Calculated properties

Within HSE06+D3(BJ), Hf2PtSe6 [R-3] (on the lattice of Hf2ZrSe6) is found to have a theoretical smallest direct gap of 1.646 eV.
Ba2Ni3Ga [Pmm2] was studied in PBEsol, where its density equals 6.425 g/cm³, its mean distance to the nearest neighbour equals 2.633 Å, its lattice constant a equals 4.052 Å, its lattice constant b equals 4.652 Å, its lattice constant c equals 7.137 Å and its mean distance from the Ni site to its 3 nearest neighbours equals 2.346 Å.
Within r2SCAN, NiPdIn2 intermetallic [No. 123] is found to have a density of 9.964 g/cm³, a mean distance to the nearest neighbour of 2.775 Å, a mean distance from Pd to its 8 nearest neighbours of 2.775 Å and a mean distance from Ni to its 8 nearest neighbours of 2.775 Å.
the zirconium niobium rhenium sulfide ZrNb2ReS8 [No. 156] was studied in HSE06+D3(BJ), where its density of states within about 0.4 eV of the Fermi level equals 0.309 states/eV per atom, its spin polarisation near the Fermi level equals -33.91 % and its largest spin moment on one atom equals 0.528 μB.